Simulation summary

Ag2HgGeS2Se2 [C2, monoclinic], neutral Se_S center, 32-atom cell / DFT-HSE06 / calculated max. energy gap near EF 0.837 eV / calculated highest occupied to lowest unoccupied eigenvalue gap 0.837 eV